Simulation summary

Task: estimate the hybrid DFT (HSE06) result for LaIr2Ga2 [I4/mmm].
Answer: volume 18.8 A^3/atom

Q: What does DFT (r2SCAN) give for ZrMn2Ga3 [P4/mmm] (remark: doubtful: it includes the strain energy of another functional's geometry)?
A: The heat of formation is -0.26 eV per atom.

Q: What does DFT (LDA) give for iron trigallide (FeGa3) [P4_2/mnm]?
A: The calculated direct gap Eg,dir is 0.648 eV.

Task: estimate the PET-OMat-S (machine-learned potential) result for Sc4CSb2 [I4/mmm].
Answer: G_Hill 36.02 GPa, isotropic Young's modulus in the Voigt–Reuss–Hill (VRH) scheme 93.57 GPa, single-crystal elastic constant C11 159.6 GPa, single-crystal elastic constant C12 29.75 GPa, single-crystal elastic constant C13 37.62 GPa and single-crystal elastic constant C33 170.3 GPa

Q: What does hybrid DFT (HSE06) give for VMo3Se5Te3 [P3m1]?
A: The average DOS within approximately ±0.4 eV of the Fermi level is 0.325 states/eV per atom, the DOS spin polarization near EF is 8.73 % and the largest atomic spin magnetic moment is 1.847 μB.

Q: What does hybrid DFT (HSE06) give for MgCd4S3Te2 [R3m] (+1.5% uniaxial strain along [0001])?
A: The calculated band gap is 0.94 eV.

Q: What does hybrid DFT (HSE06) give for Ti2CuAl3 [P6_3/mmc] (+2.4% shear strain between [11-20] and [0001])?
A: The magnetic moment is 0.31 Bohr magnetons per atom.

Task: estimate the DFT (r2SCAN) result for ordered SnCd3S3.5Se0.5 [P3m1].
Answer: density 4.541 g/cm3, mean nearest-neighbour (NN) spacing 2.581 angstrom, cell length a 4.200 angstrom, cell length c 29.09 angstrom and avg. NN distance at the Sn site (4 neighbors) 2.829 angstrom

Q: What does DFT (r2SCAN) give for Ag2MnWO6 [R3]?
A: The effective mass of electrons is 2.80 mₑ.

Task: estimate the DFT (r2SCAN) result for Zr2TaMn3 [P4/mmm] (remark: doubtful: the cells may be in different spin or electronic states, so their differences needn't come from the stated change).
Answer: magnetic moment 0.93 Bohr magnetons per atom

Q: What does hybrid DFT (HSE06) give for CdSc2SnO6 [R3] (+1% uniaxial strain along [0001], other dimensions held)?
A: The calculated direct gap Eg,dir is 4.238 eV and the median optical transition energy E_med is 9.361 eV.

Q: What does DFT-PBEsol give for Cd2AlNS2 [Cmc2_1]?
A: The heat of formation is -0.71 eV per atom.

Task: estimate the SevenNet-0 (machine-learned potential) result for W2GaC [R-3m] (remark: doubtful: it relaxed to a cell whose proportions differ from the given one's by over 8%).
Answer: G_Hill 62.51 GPa, isotropic Young's modulus in the Voigt–Reuss–Hill (VRH) scheme 172.7 GPa, single-crystal elastic constant C11 323.3 GPa, single-crystal elastic constant C12 169.3 GPa, single-crystal elastic constant C13 209.5 GPa and single-crystal elastic constant C33 397.8 GPa

Task: estimate the DFT-PBEsol result for Mg2In3 [R-3m].
Answer: bulk modulus 45 GPa

Task: estimate the MACE-MPA-0 (machine-learned potential) result for ordered Cu2SnTe2.5S0.5 [Cm].
Answer: heat of formation -0.12 eV per atom

Task: estimate the PBEsol+SOC result for PdCrTe4 [P2/m].
Answer: average DOS within approximately ±0.2 eV of the Fermi level 0.391 states/eV per atom, largest atomic spin magnetic moment 2.919 μB and highest atom-resolved orbital moment mL in absolute value 0.010 μB

Task: estimate the DFT (r2SCAN) result for ordered HgS0.2Se0.2Te0.6 [R3m] (+0.8% biaxial strain in the (0001) plane).
Answer: ΔE vs. the undeformed cell 0.930 meV atom⁻¹ and avg. in-plane stress (+ = tension) 0.589 GPa

Task: estimate the rev-vdW-DF2 result for SnAg2SbBi2 [Cm].
Answer: average DOS within approximately ±0.2 eV of the Fermi level 0.367 states/eV per atom

Task: estimate the DFT (r2SCAN) result for alpha-sodium monouranate (+1.5% shear strain between [100] and [010]).
Answer: static dielectric constant 10.3

Task: estimate the DFT (r2SCAN) result for Ta2Ti3 [C2/m].
Answer: volume 17.6 A^3/atom

Task: estimate the MS0 result for Ba2IrPtSe6 [Fm-3m].
Answer: average DOS within approximately ±0.2 eV of the Fermi level 1.146 states/eV per atom

Task: estimate the DFT-PBEsol result for Ti5In4Si [P4/mmm].
Answer: heat of formation -0.30 eV per atom

Task: estimate the MACE-MPA-0 (machine-learned potential) result for CaGaF5 [Immm].
Answer: bulk modulus 73 GPa

Q: What does DFT-PBEsol give for NaAg3HfTe4 [P-43m]?
A: The G_Hill is 5.60 GPa, the isotropic Young's modulus in the Voigt–Reuss–Hill (VRH) scheme is 15.87 GPa, the single-crystal elastic constant C11 is 46.85 GPa, the single-crystal elastic constant C12 is 25.04 GPa and the single-crystal elastic constant C44 is 3.46 GPa.

Q: What does HSE06+D3 give for ordered In0.125Ga0.875Se0.625S0.375 [P3m1] (-1.5% biaxial strain in the (0001) plane)?
A: The cell length a is 3.673 angstrom, the cell length c is 32.71 angstrom, the density is 4.754 g/cm3, the mean nearest-neighbour (NN) spacing is 2.418 angstrom, the minimum first-shell distance around Ga is 2.356 angstrom and the maximum first-shell bond length around gallium is 2.619 angstrom.

Task: estimate the DFT-PBEsol result for hafnium orthosilicate (HfSiO4) [F-43m] (+2.4% uniaxial strain along [110], other dimensions held).
Answer: ΔE vs. the undeformed cell 5.886 meV atom⁻¹ and longitudinal stress in uniaxial tension (+) or compression (−) 3.425 GPa

Q: What does WC give for Zr3GeO8 [I-42m]?
A: The calculated direct gap Eg,dir is 4.141 eV.

Q: What does PET-MAD-S 1.6+D3(BJ) (machine-learned potential) give for FrCu3S2 [P-3m1] (remark: doubtful: it relaxed to a cell whose proportions differ from the given one's by over 8%)?
A: The heat of formation is -0.55 eV per atom.

Q: What does TASK give for ordered Cd0.75Zn0.25S0.5Te0.5 [R3m] (+0.5% biaxial strain in the (0001) plane)?
A: The calculated direct gap Eg,dir is 1.425 eV.

Q: What does revTPSS give for Au2SnSb [P4/mmm] (+1.6% uniaxial strain along [110])?
A: The calculated band gap is 0.00 eV.

Task: estimate the HSE06+D3 result for carbon dioxide (CO2) [P4_2/mnm].
Answer: calculated band gap 8.33 eV

Task: estimate the rMGGAC result for La2Rh4FeSb3 [P-4m2] (on the lattice of La2Rh4FeAs3).
Answer: average DOS within approximately ±0.2 eV of the Fermi level 0.528 states/eV per atom, DOS spin polarization near EF -26.27 % and largest atomic spin magnetic moment 3.092 μB